Calculated properties

formula & theory & Mo-Br distance (new bond in the first product) [Å] & Mo-Br Mayer bond order (new bond in the first product) & Hirshfeld charge on the Mo in the first product [e] & B-Cl distance (new bond in the second product) [Å] & B-Cl Mayer bond order (new bond in the second product) & Hirshfeld charge on the B in the second product [e] \\
\hline
MoO$_{2}$Cl$_{2}$ + BBr$_{3}$ → MoO$_{2}$BrCl + BBr$_{2}$Cl (gas-phase ligand exchange) & ωB97X-D3(BJ) & 2.39 & 1.02 & 0.86 & 1.73 & 1.36 & 0.11 \\